Compound; Space group; Method; Calculated energy gap [eV]
rhombohedral Mn6TeO12; R-3; DFT-HSE06; 2.1